1. β-Si3N4 (P63/m, hexagonal), nearest-neighbor Ti_Si–V_N pair, charge -2, spin 1/2, on the N site with 3 Si at a mean 1.74 Å, about Cs symmetry, nucleus: Si with 4 N at 1.67 to 1.75 Å, 2.99 Å from the atom with the most spin, mean of 2 alike: PBEsol on HSE06 geometries (remark: the isotropic part lacks core polarization) ²⁹Si isotropic hyperfine coupling constant -13.4 MHz, ²⁹Si dipolar hyperfine coupling T (A∥ = a_iso + 2T) -0.69 MHz
2. diamond cubic Si, Cr_Si center, charge 0, spin 1, about Td symmetry, nucleus: Si with 4 Si at 2.35 to 2.36 Å, 3.87 Å from the atom with the most spin, mean of 12 alike: HSE06 (remark: may be spin-contaminated; the isotropic part lacks core polarization) ²⁹Si isotropic hyperfine coupling constant -6.89 MHz, ²⁹Si dipolar hyperfine coupling T (A∥ = a_iso + 2T) 0.30 MHz
3. 4H-SiC, nearest-neighbor O_C–P_Si pair, 4H polytype, charge +2, spin 1/2, on the hexagonal site of C and the quasi-cubic site of Si, about Cs symmetry, nucleus: Si with 4 C at 1.87 to 1.92 Å, 3.09 Å from the atom with the most spin, mean of 2 alike: PBEsol on HSE06 geometries (remark: the isotropic part lacks core polarization) ²⁹Si isotropic hyperfine coupling constant -14.0 MHz, ²⁹Si dipolar hyperfine coupling T (A∥ = a_iso + 2T) -1.04 MHz
4. α-quartz SiO2 (P3221), interstitial O next to interstitial O, charge -1, spin 1/2, about C1 symmetry, nucleus: Si with 5 O at 1.63 to 1.97 Å, 2.72 Å from the atom with the most spin: HSE06 (remark: the isotropic part lacks core polarization) ²⁹Si isotropic hyperfine coupling constant 6.27 MHz, ²⁹Si dipolar hyperfine coupling T (A∥ = a_iso + 2T) -0.87 MHz